DFT results

Within PBEsol on HSE06 bands + spin-orbit coupling, rock-salt AlN (-1.5% equibiaxial strain in (111)) is found to have a direction-averaged μ_e at 300 K of 579.1 cm2/V·s, an electron mobility at 300 K averaged over directions in the strained plane of 453.2 cm2/V·s, a μ_e at 300 K (⊥ strained plane) of 831.1 cm2/V·s, a 300 K hole mobility μ_p, avg. over crystal directions of 111.3 cm2/V·s, a 300 K average hole mobility in the plane of the applied strain of 146.2 cm2/V·s and a μ_h (300 K, perpendicular to the strained plane) of 41.59 cm2/V·s. Experimentally, unstrained AlN (P63mc) has an electron mobility of 426 cm²/(V s) and a hole mobility of 14 cm²/(V s) (298 K).
Within PBEsol on HSE06 bands + spin-orbit coupling, ordered Sc0.75Al0.25N (space group Cmmm) (-1.5% equibiaxial strain in (001)) (remark: doubtful) is found to have a direction-averaged μ_e at 300 K of 944.5 cm2/V·s, an electron mobility at 300 K averaged over directions in the strained plane of 832.0 cm2/V·s, a μ_e at 300 K (⊥ strained plane) of 1170 cm2/V·s, a 300 K hole mobility μ_p, avg. over crystal directions of 612.4 cm2/V·s, a 300 K average hole mobility in the plane of the applied strain of 667.2 cm2/V·s and a μ_h (300 K, perpendicular to the strained plane) of 502.8 cm2/V·s.
Within PBEsol on HSE06 bands + spin-orbit coupling, Mg2CaN2 (space group P-3m1) ([0001] axis strained uniaxially by -0.75%) is found to have a direction-averaged μ_e at 300 K of 361.2 cm2/V·s, an electron mobility parallel to the applied stress at 300 K of 420.8 cm2/V·s and an average electron mobility perpendicular to the stress at 300 K of 331.5 cm2/V·s.
YAlO3 (space group P3m1) was studied in PBEsol on HSE06 bands + spin-orbit coupling, where its direction-averaged μ_e at 300 K equals 93.94 cm2/V·s, its 300 K electron mobility parallel to the basal plane equals 110.2 cm2/V·s, its electron mobility (∥ c, 300 K) equals 61.37 cm2/V·s, its electron mobility at 300 K averaged over directions in the strained plane equals 110.2 cm2/V·s and its μ_e at 300 K (⊥ strained plane) equals 61.37 cm2/V·s.
WYN3 (space group Pm) (-1.2% equibiaxial strain in (001)) was studied in PBEsol on HSE06 bands + spin-orbit coupling, where its direction-averaged μ_e at 300 K equals 100.8 cm2/V·s, its electron mobility at 300 K averaged over directions in the strained plane equals 139.0 cm2/V·s, its μ_e at 300 K (⊥ strained plane) equals 24.32 cm2/V·s, its 300 K hole mobility μ_p, avg. over crystal directions equals 85.45 cm2/V·s, its 300 K average hole mobility in the plane of the applied strain equals 109.8 cm2/V·s and its μ_h (300 K, perpendicular to the strained plane) equals 36.71 cm2/V·s.
zinc-blende CdSe (space group F-43m) was studied in PBEsol on HSE06 bands + spin-orbit coupling, where its direction-averaged μ_e at 300 K equals 754.4 cm2/V·s, its electron mobility parallel to the applied stress at 300 K equals 754.4 cm2/V·s, its average electron mobility perpendicular to the stress at 300 K equals 754.4 cm2/V·s, its 300 K hole mobility μ_p, avg. over crystal directions equals 47.25 cm2/V·s, its μ_p (∥ stress, 300 K) equals 47.25 cm2/V·s and its 300 K mobility of holes averaged over directions perpendicular to the stress equals 47.25 cm2/V·s. When it is measured, the electron mobility is 500 cm²/(V s) (β, single crystal, 300 K, largest measured, nearly pure) and the hole mobility is 10 cm²/(V s) (zincblende, intrinsic).
ordered Sr0.5Ca0.5S (space group R-3m) (+2% equibiaxial strain in (10-10)) was studied in PBEsol on HSE06 bands + spin-orbit coupling, where its direction-averaged μ_e at 300 K equals 54.56 cm2/V·s, its electron mobility at 300 K averaged over directions in the strained plane equals 54.71 cm2/V·s and its μ_e at 300 K (⊥ strained plane) equals 54.27 cm2/V·s.
Within PBEsol on HSE06 bands + spin-orbit coupling, AlZnPS (space group R3m) (remark: doubtful) is found to have a direction-averaged μ_e at 300 K of 200.2 cm2/V·s, a 300 K electron mobility parallel to the basal plane of 203.4 cm2/V·s, an electron mobility (∥ c, 300 K) of 193.6 cm2/V·s, a 300 K hole mobility μ_p, avg. over crystal directions of 67.38 cm2/V·s, a hole mobility perpendicular to the c axis at 300 K of 88.30 cm2/V·s and a hole mobility along the c axis at 300 K of 25.54 cm2/V·s.